Simulation summary

The reaction O-H* + SiMe2Cl2 → O-SiMe2Cl* + HCl (SiMe2Cl2 = dichlorodimethylsilane) on methylated amorphous SiO2 with 2.8 Si-CH3/nm² and 1.4 OH/nm² (model of SiOCH) (supercell area 1.45 nm², p_gas = 10 Pa) was studied in transition-state theory on HSE06-D3(BJ)//r²SCAN+rVV10 (remark: r2SCAN+rVV10 missed its lab check on sticking probabilities; one patch of a glass that a learned potential made; the slab may have a lower form), where its log₁₀ of the net reaction rate per surface site (s⁻¹) at 150 °C, side reactions ignored equals -7.0, its log₁₀ of the net reaction rate per surface site (s⁻¹) at 250 °C, side reactions ignored equals -5.8, its log₁₀ of the net reaction rate per surface site (s⁻¹) at 350 °C, side reactions ignored equals -5.0 and its log₁₀ of the net reaction rate per surface site (s⁻¹) at 450 °C, side reactions ignored equals -4.3.
The reaction N-H* + Si2Cl6 → N-SiCl3* + SiHCl3 on amorphous Si3N4 film surface with NH2 and NH site densities of 4.3 and 4.3 nm⁻², respectively (supercell area 1.16 nm², p_gas = 10 Pa) was studied in transition-state theory on optB88-vdW//r²SCAN+rVV10 (remark: r2SCAN+rVV10 missed its lab check on sticking probabilities; a higher saddle may lie on the way; includes a surface proton's move; its edge-sharing tetrahedra may be unusually reactive; one patch of a glass that a learned potential made; the slab has a lower form; with estimated vibrations), where its log₁₀ of the net reaction rate per surface site (s⁻¹) at 150 °C, side reactions ignored equals 3.8, its log₁₀ of the net reaction rate per surface site (s⁻¹) at 250 °C, side reactions ignored equals 3.1, its log₁₀ of the net reaction rate per surface site (s⁻¹) at 350 °C, side reactions ignored equals 2.3 and its log₁₀ of the net reaction rate per surface site (s⁻¹) at 450 °C, side reactions ignored equals 1.8.
The reaction Ti(NMe2)4 → Ti(NMe2)3* + NMe2* (Ti(NMe2)4 = tetrakis(dimethylamido)titanium) at a full inhibitor layer of butanethiol (bound by BuSH → C4H9S* + ½ H2; 5.7 per nm²) on clean Ru(0001) surface (supercell area 1.57 nm², p_gas = 10 Pa) was studied in transition-state theory on optB88-vdW//r²SCAN+rVV10 (remark: not checked against measurements; a surface atom is drawn up, over an unknown barrier; from a constrained structure, not a true saddle; the final products' energy is unknown; the top may be a constrained point on the way into the layer; with estimated vibrations), where its log₁₀ of the net reaction rate per surface site (s⁻¹) at 150 °C, side reactions ignored equals -83.3, its log₁₀ of the net reaction rate per surface site (s⁻¹) at 250 °C, side reactions ignored equals -68.7 and its log₁₀ of the net reaction rate per surface site (s⁻¹) at 350 °C, side reactions ignored equals -58.7.
Within transition-state theory on r²SCAN+rVV10, the reaction Ru(dmbd)(CO)3 → C9H9O3Ru* + H* (by C-H scission; Ru(dmbd)(CO)3 = tricarbonyl(2,3-dimethylbutadiene)ruthenium) on a-WO3 with 4.1 OH/nm² (W native oxide model) (supercell area 1.46 nm², p_gas = 10 Pa) (remark: this method missed its lab check on sticking probabilities; one patch of a glass that a learned potential made; the product can fall back, so it assumes a further step that takes 1 s; with estimated vibrations) is found to have a log₁₀ of the net reaction rate per surface site (s⁻¹) at 150 °C, side reactions ignored of -24.5, a log₁₀ of the net reaction rate per surface site (s⁻¹) at 250 °C, side reactions ignored of -22.8, a log₁₀ of the net reaction rate per surface site (s⁻¹) at 350 °C, side reactions ignored of -21.5 and a log₁₀ of the net reaction rate per surface site (s⁻¹) at 450 °C, side reactions ignored of -20.6.
The reaction [C6H6N]* + Mo(NtBu)2(NMe2)2 → NMe2* + [C6H6N]Mo(NtBu)2(NMe2) (Mo(NtBu)2(NMe2)2 = bis(tert-butylimido)bis(dimethylamido)molybdenum) at a full inhibitor layer of aniline (bound by aniline + OH* → C6H6N* + H2O; 4.5 per nm²) on a-Al2O3 with an OH site density of 7.2 sites/nm² (supercell area 1.11 nm², p_gas = 10 Pa) was studied in transition-state theory on optB88-vdW//r²SCAN+rVV10 (remark: not checked against measurements; a higher saddle may lie on the way; a surface atom is drawn up, over an unknown barrier; an inhibitor lifts off the surface, over an unknown barrier; crowded by its periodic images; from a constrained structure, not a true saddle; includes a rearrangement of the surface; one patch of a glass that a learned potential made; the slab has a lower form; the top may be a constrained point on the way into the layer; with estimated vibrations), where its log₁₀ of the net reaction rate per surface site (s⁻¹) at 150 °C, side reactions ignored equals -37.5, its log₁₀ of the net reaction rate per surface site (s⁻¹) at 250 °C, side reactions ignored equals -29.9 and its log₁₀ of the net reaction rate per surface site (s⁻¹) at 350 °C, side reactions ignored equals -24.7.
Within transition-state theory on rev-vdW-DF2//r²SCAN+rVV10, the reaction C5H13O3Si* + H2 → C5H14O3Si + H* at a full inhibitor layer of trimethoxy(propyl)silane (bound by Si(nPr)(OMe)3 + H* → SiC5H13O2* + CH4O; 1.6 per nm²) on a-Ta2O5 with an OH site density of 4.7 sites/nm² (supercell area 1.27 nm², p_gas = 10 Pa) (remark: r2SCAN+rVV10 missed its lab check on layers' densities and losses; one patch of a glass that a learned potential made; the loss may only thin the layer; the slab has a lower form; with estimated vibrations) is found to have a log₁₀ of the net reaction rate per surface site (s⁻¹) at 150 °C, side reactions ignored of -23.3, a log₁₀ of the net reaction rate per surface site (s⁻¹) at 250 °C, side reactions ignored of -17.0, a log₁₀ of the net reaction rate per surface site (s⁻¹) at 350 °C, side reactions ignored of -12.8 and a log₁₀ of the net reaction rate per surface site (s⁻¹) at 450 °C, side reactions ignored of -10.3.
Within transition-state theory on optB88-vdW//r²SCAN+rVV10, the reaction MoOF4 → MoOF3* + F* on Cu2O(100) surface bearing 5.6 bridging OH groups per nm², representing the native oxide of copper (supercell area 1.43 nm², p_gas = 10 Pa) (remark: r2SCAN+rVV10 missed its lab check on sticking probabilities; a lower path may exist; an electron probably moves on adsorption; the product can fall back, so it assumes a further step that takes 1 s; with estimated vibrations) is found to have a log₁₀ of the net reaction rate per surface site (s⁻¹) at 150 °C, side reactions ignored of -10.5, a log₁₀ of the net reaction rate per surface site (s⁻¹) at 250 °C, side reactions ignored of -8.6, a log₁₀ of the net reaction rate per surface site (s⁻¹) at 350 °C, side reactions ignored of -8.6 and a log₁₀ of the net reaction rate per surface site (s⁻¹) at 450 °C, side reactions ignored of -9.2.
Within transition-state theory on r²SCAN+rVV10, the reaction Hf(NMe2)4 → Hf(NMe2)3* + NMe2* (Hf(NMe2)4 = tetrakis(dimethylamido)hafnium) at a full inhibitor layer of iodoethane (bound by EtI → C2H4* + I* + ½ H2; 2.7 per nm²) on clean W(110) surface (supercell area 1.48 nm², p_gas = 10 Pa) (remark: not checked against measurements; from a constrained structure, not a true saddle; the inhibitors move aside, over an unknown barrier; the product can fall back, so it assumes a further step that takes 1 s; the top may be a constrained point on the way into the layer; with estimated vibrations) is found to have a log₁₀ of the net reaction rate per surface site (s⁻¹) at 150 °C, side reactions ignored of -11.5, a log₁₀ of the net reaction rate per surface site (s⁻¹) at 250 °C, side reactions ignored of -13.1 and a log₁₀ of the net reaction rate per surface site (s⁻¹) at 350 °C, side reactions ignored of -14.2.
Within transition-state theory on optB88-vdW//r²SCAN+rVV10, the reaction SiH3(NiPr2) → SiH2(NiPr2)* + H* (SiH3(NiPr2) = (diisopropylamino)silane) at a full inhibitor layer of aniline (bound by aniline → C6H6N* + ½ H2; 2.6 per nm²), less one molecule per cell, on clean Mo(110) surface (supercell area 1.54 nm², p_gas = 10 Pa) (remark: not checked against measurements; from a constrained structure, not a true saddle; other bonds change too; the true top may be higher; with estimated vibrations) is found to have a log₁₀ of the net reaction rate per surface site (s⁻¹) at 150 °C, side reactions ignored of 4.3, a log₁₀ of the net reaction rate per surface site (s⁻¹) at 250 °C, side reactions ignored of 4.3 and a log₁₀ of the net reaction rate per surface site (s⁻¹) at 350 °C, side reactions ignored of 4.3.
Within transition-state theory on r²SCAN+rVV10, the reaction Ru(tmm)(CO)3 → Ru(tmm)(CO)2* + CO (Ru(tmm)(CO)3 = tricarbonyl(trimethylenemethane)ruthenium) at a full inhibitor layer of acetic acid (bound by AcOH + OH* → C2H3O2* + H2O; 5.7 per nm²) on model of the native oxide film on cobalt, wurtzite CoO(0001) with bridging OH at a surface density of 5.7 nm⁻² (supercell area 1.40 nm², p_gas = 10 Pa) (remark: not checked against measurements; from a constrained structure, not a true saddle; the final products' energy is unknown; with estimated vibrations) is found to have a log₁₀ of the net reaction rate per surface site (s⁻¹) at 150 °C, side reactions ignored of -59.0, a log₁₀ of the net reaction rate per surface site (s⁻¹) at 250 °C, side reactions ignored of -47.9 and a log₁₀ of the net reaction rate per surface site (s⁻¹) at 350 °C, side reactions ignored of -40.3.
Within transition-state theory on HSE06-D3(BJ)//r²SCAN+rVV10, the reaction Mo(CO)5* + H2 → Mo(CO)5(H2) (which leaves the surface) on OH-terminated amorphous TiO2 (4.1 groups/nm²) with Mo(CO)5* from Mo(CO)6 adsorption (CO given off as the byproduct) (supercell area 1.46 nm², p_gas = 10 Pa) (remark: not checked against measurements; one patch of a glass that a learned potential made) is found to have a log₁₀ of the net reaction rate per surface site (s⁻¹) at 150 °C, side reactions ignored of -4.4, a log₁₀ of the net reaction rate per surface site (s⁻¹) at 250 °C, side reactions ignored of -2.8, a log₁₀ of the net reaction rate per surface site (s⁻¹) at 350 °C, side reactions ignored of -1.7 and a log₁₀ of the net reaction rate per surface site (s⁻¹) at 450 °C, side reactions ignored of -0.9.
Within transition-state theory on optB88-vdW//r²SCAN+rVV10, the reaction NH2* + aniline → NHPh* + NH3 on Si(100)-(2×1) surface with one NH2 and one H per dimer and all NH2 groups aligned on one side of the row (supercell area 1.18 nm², p_gas = 10 Pa) (remark: r2SCAN+rVV10 missed its lab check on sticking probabilities; with estimated vibrations) is found to have a log₁₀ of the net reaction rate per surface site (s⁻¹) at 150 °C, side reactions ignored of -9.3, a log₁₀ of the net reaction rate per surface site (s⁻¹) at 250 °C, side reactions ignored of -7.8, a log₁₀ of the net reaction rate per surface site (s⁻¹) at 350 °C, side reactions ignored of -6.8 and a log₁₀ of the net reaction rate per surface site (s⁻¹) at 450 °C, side reactions ignored of -6.0.